Calculated properties

compound	symmetry	functional	result	observed
CdZn3Hg2Se6	P1, no. 1	HSE06 hybrid DFT	mass density 6.289 g/cm³; average nearest-neighbour interatomic distance 2.517 Å; lattice parameter a 7.260 Å; unit-cell parameter b 7.260 Å; unit-cell parameter c 7.269 Å; average distance between Zn and its 4 nearest neighbours 2.485 Å	-
zinc metagermanate ilmenite	-	HSE06 hybrid DFT	mass density 6.250 g/cm³; average nearest-neighbour interatomic distance 1.894 Å; lattice parameter a 4.962 Å; unit-cell parameter c 13.90 Å; average distance between Ge and its 6 nearest neighbours 1.897 Å	a = 4.957, c = 13.86 Å (ilmenite type, high-pressure phase)